First-principles data

When GaAlCuS$_{3}$Br in Cm, No. 8 is calculated with DD-PBE0, the theoretical band gap is 2.7 eV. We ran N12-SX on CdHgSSe in P6$_{3}$mc, No. 186 and found that its theoretical band gap is 0.8 eV. When Zn$_{2}$CaSi$_{2}$ in P6$_{3}$/mmc, No. 194 is calculated with DFT-HSE06, the theoretical band gap is 0.0 eV. We ran DFT-HSE06 on Ca3SeC3 in Cmmm (+1% uniaxial strain along [010]) and found that its theoretical band gap is 1.0 eV.